First-principles data

rhombohedral Al5Mo [R-3c, No. 167], molybdenum-site zinc, 25% Zn by HSE06 -> density of states N(E) averaged over approximately E_F ± 0.4 eV 0.296 states/eV per atom
Cs2RbAsF6 [Fm-3m], (110) surface, 10.0 Å film by HSE06 -> E_vac − E_VBM 5.95 eV